First-principles data

crystal & system & method & remark & binding energy (positive if bound) relative to interstitial F 9.1 Å into the InP (Fermi level at the VBM of InP) [eV] \\
\hline
F-decorated V_P near the In-terminated interface of Al₂O₃ on InP(001) & 2.0 Å deep in InP, from interface 1 at its cation-terminated top (001) face bordering Al₂O₃ & HSE & one site in one model; includes a wider rearrangement of the stack; not checked against measurements & 1.93 \\